Computed values

DFT-PBEsol gives tetragonal Zn2Pb2SnSe5 (space group I4/mmm) (P = 4 GPa) a D(E) averaged from about 0.2 eV below to about 0.2 eV above EF of 0.174 states/eV per atom.
r²SCAN+rVV10 gives Pb3Ni2Se5 (space group Cmmm) a D(E) averaged from about 0.2 eV below to about 0.2 eV above EF of 0.619 states/eV per atom.
DFT-r2SCAN gives tetragonal Al5SiS4 (space group I4/m) (P = 12 GPa) a D(E) averaged from about 0.2 eV below to about 0.2 eV above EF of 0.242 states/eV per atom.
DFT-PBEsol predicts that Hf2Nb2B3 (space group C2/m) (+1% biaxial strain in the (001) plane) has a D(E) averaged from about 0.2 eV below to about 0.2 eV above EF of 0.473 states/eV per atom, a strain energy Es of 2.551 meV/atom and a mean biaxial stress (tension positive) of 3.115 GPa.
DFT (LDA) predicts that hexagonal ZrTe2 (space group P63mc) (under uniaxial strain of +1.2% in the [11-20] direction) has a D(E) averaged from about 0.2 eV below to about 0.2 eV above EF of 0.340 states/eV per atom.
DFT-r2SCAN predicts that tetragonal La2Ni3MnSi4 (space group P-4m2) (in the La2Ni3MnGe4 lattice) has a D(E) averaged from about 0.2 eV below to about 0.2 eV above EF of 0.546 states/eV per atom, a Hill-averaged shear modulus GH of 55.08 GPa, an isotropic Young's modulus in the Voigt–Reuss–Hill (VRH) scheme of 136.5 GPa, a C11 of 165.3 GPa, a C12 of 34.33 GPa and a C13 of 61.52 GPa.
AM05 predicts that TaB (space group Cmcm) has a D(E) averaged from about 0.2 eV below to about 0.2 eV above EF of 0.214 states/eV per atom and an average vF of 6.532 10⁵ m/s.
DFT-r2SCAN predicts that CaLaMn4As4 (space group P4/mmm) has a D(E) averaged from about 0.2 eV below to about 0.2 eV above EF of 0.653 states/eV per atom, a spin polarisation of the electronic states near the Fermi level of -34.71 % and a highest spin magnetic moment among all atomic sites of 3.848 μB.
DFT (LDA) gives rhombohedral NiCuH6 (space group R-3) a D(E) averaged from about 0.2 eV below to about 0.2 eV above EF of 0.135 states/eV per atom.
DFT-PBEsol gives orthorhombic Co7Pd (space group Imm2) a D(E) averaged from about 0.2 eV below to about 0.2 eV above EF of 0.869 states/eV per atom, a spin polarisation of the electronic states near the Fermi level of -65.57 % and a highest spin magnetic moment among all atomic sites of 1.709 μB.
SOGGA gives rhombohedral La2PdAgO6 (space group R-3) a D(E) averaged from about 0.2 eV below to about 0.2 eV above EF of 0.736 states/eV per atom.
DFT-PBEsol predicts that YCuPb (space group P63/mmc) has a D(E) averaged from about 0.2 eV below to about 0.2 eV above EF of 0.353 states/eV per atom.
N12 predicts that trigonal LaLiCu2Ni2 (space group P-3m1) ((10-10) in-plane biaxial strain of -1%) has a D(E) averaged from about 0.2 eV below to about 0.2 eV above EF of 0.492 states/eV per atom, a strain energy Es of 0.901 meV/atom and a mean biaxial stress (tension positive) of -0.841 GPa.
vdW-DF-cx predicts that hexagonal Pd3Ge (space group P63/mmc) has a D(E) averaged from about 0.2 eV below to about 0.2 eV above EF of 0.347 states/eV per atom.
DFT-HSE06 predicts that monoclinic Mo5Ag2 (space group C2/m) has a D(E) averaged from about 0.2 eV below to about 0.2 eV above EF of 0.510 states/eV per atom.
MGGAC gives rhombohedral Ta2CoNiSi2 (space group R-3m) a D(E) averaged from about 0.2 eV below to about 0.2 eV above EF of 0.772 states/eV per atom.
DFT-PBEsol predicts that rhombohedral Ta2V3W (space group R-3m) ((11-20) in-plane biaxial strain of -1%) (remark: doubtful: the average over energy may be far from the value at the Fermi level itself, and can even change the other way) has a D(E) averaged from about 0.2 eV below to about 0.2 eV above EF of 0.572 states/eV per atom.
DFT-HSE06 predicts that tetragonal Mg2Pt2ZnIn (space group P-4m2) (P = 2 GPa) has a D(E) averaged from about 0.2 eV below to about 0.2 eV above EF of 0.325 states/eV per atom.
DFT-PBEsol gives tetragonal Y2ZrIr3 (space group P4/mmm) ((001) in-plane biaxial strain of +1%) (remark: doubtful) a D(E) averaged from about 0.2 eV below to about 0.2 eV above EF of 0.557 states/eV per atom and a strain energy Es of 2.634 meV/atom.
DFT-r2SCAN gives tetragonal Mg2ScO4 (space group I4/mmm) a D(E) averaged from about 0.2 eV below to about 0.2 eV above EF of 0.750 states/eV per atom.
LAK predicts that CrFeH (space group Pmma) (-0.75% biaxial strain in the (100) plane) has a D(E) averaged from about 0.2 eV below to about 0.2 eV above EF of 0.702 states/eV per atom.
DFT-PBEsol predicts that tetragonal Cr8Co (space group I4/mmm) (under uniaxial strain of +2.4% in the [100] direction) has a D(E) averaged from about 0.2 eV below to about 0.2 eV above EF of 0.995 states/eV per atom, a spin polarisation of the electronic states near the Fermi level of 14.25 %, a highest spin magnetic moment among all atomic sites of 1.328 μB, a strain energy Es of 6.636 meV/atom and a uniaxial tensile stress (negative in compression) of 7.828 GPa.
r²SCAN+SOC predicts that trigonal HfZr3Sb2P2 (space group P3m1) ((10-10) in-plane biaxial strain of -0.5%) has a D(E) averaged from about 0.2 eV below to about 0.2 eV above EF of 0.234 states/eV per atom.
TPSS predicts that B2 CdTe has a D(E) averaged from about 0.2 eV below to about 0.2 eV above EF of 0.771 states/eV per atom and an average vF of 7.247 10⁵ m/s.
r²SCAN-L predicts that hexagonal RhPdAs (space group P-62m) (uniaxial ε_[0001] = +2%, ε⊥ = 0) has a D(E) averaged from about 0.2 eV below to about 0.2 eV above EF of 0.292 states/eV per atom.
r²SCAN-L gives trigonal LaAlSi2 (space group P-3m1) a D(E) averaged from about 0.2 eV below to about 0.2 eV above EF of 0.301 states/eV per atom.
DFT (LDA) predicts that trigonal Ag2AuSn (space group P3m1) (in the Ag2CuSn lattice) has a D(E) averaged from about 0.2 eV below to about 0.2 eV above EF of 0.309 states/eV per atom.
vdW-DF3-opt2 gives Sc3N (space group R-3c) (-1.5% biaxial strain in the (10-10) plane) a D(E) averaged from about 0.2 eV below to about 0.2 eV above EF of 1.292 states/eV per atom.
WC predicts that monoclinic PdTe5 (space group C2/m) ((001) in-plane biaxial strain of +1%) has a D(E) averaged from about 0.2 eV below to about 0.2 eV above EF of 0.178 states/eV per atom.
optB86b-vdW predicts that trigonal Pd3CuIn2 (space group P3m1) (remark: doubtful) has a D(E) averaged from about 0.2 eV below to about 0.2 eV above EF of 0.412 states/eV per atom.
SCAN+rVV10 predicts that tetragonal Ta4N5 (space group I4/m) (under uniaxial strain of -1.5% in the [100] direction) has a D(E) averaged from about 0.2 eV below to about 0.2 eV above EF of 0.159 states/eV per atom.
WC predicts that orthorhombic WRu3 (space group Imm2) has a D(E) averaged from about 0.2 eV below to about 0.2 eV above EF of 0.822 states/eV per atom and an average vF of 4.798 10⁵ m/s.